At the OFR2 level, trigonal CaSbAsO6 (space group P-31m, No. 162) shows an electron effective mass of 0.47 m_e.
According to r2SCAN+D3(BJ)-ATM, orthorhombic Mg2Hf2SbAs (space group Cmcm, No. 63) (biaxially strained by +1% in the (001) plane) has a volume of 22 Å³/atom.
According to HSE06@PBE, trigonal InGa7Se7S (space group P3m1, No. 156) has a calculated band gap of 1.6 eV.
At the SG4 level, hemusite (Cu6SnMoS8) (sheared by +1.8% between the [110] and [001] axes) shows an electron effective mass of 0.18 m_e.
According to HSE, hexagonal perovskite barium nickelate has a formation energy of -1.8 eV/atom.
According to LDA, monoclinic Pd2GeS6 (space group C2/m, No. 12) has a calculated smallest direct gap of 0.739 eV.
At the GGA-PBEsol level, tetragonal CoMn3 (space group P4/nmm, No. 129) (remark: doubtful) shows a transverse speed of sound in a polycrystal of 4.034 km/s and an elastic Debye temperature of 613.1 K.
According to GGA-PBEsol, rhombohedral MgCd2Sn2S5 (space group R-3m, No. 166) has a formation energy of -0.7 eV/atom.
At the PET-OMat-S (machine-learned potential) level, orthorhombic RuCo3Ni2 (space group Amm2, No. 38) (remark: without LO-TO splitting) shows a highest zone-center phonon of 274 cm-1.
At the SevenNet-l3i5 (machine-learned potential) level, rhombohedral YRu2NiGa4 (space group R-3m, No. 166) shows a lowest optical phonon at the zone centre (negative if imaginary) of 77.61 cm⁻¹.
At the optPBE-vdW level, monoclinic CeBiO2Te (space group P21/m, No. 11) shows a formation energy of -2.0 eV/atom.
According to PBEsol+DMFT, orthorhombic MnPt3O6 (space group Cmmm, No. 65) (remark: not the ground state) has a largest lasting moment of a d shell in the paramagnet of 4.855 μB and a largest instantaneous moment of a d shell of 4.870 μB.
According to GGA-PBEsol, rhombohedral Ba2SrLu4O9 (space group R32, No. 155) (external pressure of 5 GPa) has an electron effective mass of 0.47 m_e.
According to GGA-PBEsol, Sb2TeO6 (space group Aea2) has an electron effective mass of 0.76 m_e.
According to LDA, orthorhombic IrCuS4 (space group Cmmm, No. 65) has a volume of 17 Å³/atom.
At the PET-OMat-S (machine-learned potential) level, Ni3Pt5Si4 (space group C2) shows a shear modulus (Hill average) of 48.22 GPa, a Young's modulus (Hill average) of 132.9 GPa, an energy relative to the I-42m order with 75% unlike pairs of 21.36 meV/atom, a Poisson's ratio (Hill average) of 0.378, a longitudinal speed of sound in a polycrystal of 4.533 km/s and a transverse speed of sound in a polycrystal of 2.008 km/s.
At the HSE level, tetragonal SrAu2Ga2 (space group P4/nmm, No. 129) shows a volume of 22 Å³/atom.
At the r²SCAN level, Ga4Al2N3AsP2 (space group R3) (+2.4% biaxial strain in the (0001) plane) shows a lattice constant a of 6.218 Å, a lattice constant c of 17.42 Å, a density of 4.372 g/cm³, a mean distance to the nearest neighbour of 2.090 Å, a shortest distance from Al to its first shell of neighbours of 2.068 Å and a longest distance from Al to its first shell of neighbours of 2.088 Å.
According to MACE-MPA-0 (machine-learned potential), monoclinic ZrPd2PtSi4 (space group Pm, No. 6) has a formation energy of -0.5 eV/atom.
At the GGA-PBEsol level, monoclinic Ge5C7 (space group Cm, No. 8) shows a calculated band gap of 0.0 eV.
At the evGW@r2SCAN level, trigonal W2CrSe4Te2 (space group P3m1, No. 156) (biaxially strained by +1.5% in the (0001) plane) shows a calculated smallest direct gap of 0.538 eV.
At the r²SCAN level, monoclinic SrCaSnPbTe4 (space group P2/m, No. 10) shows an electron effective mass of 0.22 m_e.
At the GGA-PBEsol level, Cs2NaCoC6N6 (space group Fm-3m) shows a formation energy of -0.2 eV/atom.
At the r²SCAN level, Mn3Fe2Co2 (space group R3m) (+1% biaxial strain in the (0001) plane) shows a density of states within about 0.2 eV of the Fermi level of 1.450 states/eV per atom, an energy relative to the unstrained cell of 4.388 meV/atom and a mean in-plane stress, positive in tension of 6.788 GPa.
According to r²SCAN, tetragonal Fe3Pt2Pd3 (space group P-4m2, No. 115) (biaxially strained by +4.5% in the (001) plane) has a magnetic moment of 1.4 μB/atom.
At the rev-vdW-DF2 level, monoclinic Hf3PtS4Te4 (space group P2/m, No. 10) (biaxially strained by +1% in the (100) plane) shows a density of states within about 0.4 eV of the Fermi level of 0.324 states/eV per atom, an energy relative to the unstrained cell of 1.581 meV/atom and a mean in-plane stress, positive in tension of 1.002 GPa.
According to HSE12, MgSc2Fe (space group P4/mmm) (remark: without LO-TO splitting) has a highest zone-center phonon of 297 cm-1.
According to HSE06+BSE, monoclinic Be2Si2PAs3 (space group C2, No. 5) has a median energy of the optical transitions of 4.662 eV.
According to HSE, cubic Mg2Sc6O (space group Fm-3m, No. 225) (biaxially strained by -2.4% in the (001) plane) has a density of states within about 0.2 eV of the Fermi level of 0.703 states/eV per atom, an energy relative to the unstrained cell of 8.681 meV/atom and a mean in-plane stress, positive in tension of -2.936 GPa.
According to r2SCAN+rVV10, ReTe2 (space group P63/mmc) has a density of states within about 0.2 eV of the Fermi level of 0.710 states/eV per atom.
According to GGA-PBEsol, Ge2SeTe (space group Cm) has a transverse speed of sound in a polycrystal of 2.318 km/s and an elastic Debye temperature of 264.4 K.
According to r2SCAN+D3(BJ), orthorhombic CuC2N3 (copper(I) dicyanamide) (space group Cmcm, No. 63) has a median energy of the optical transitions of 5.558 eV.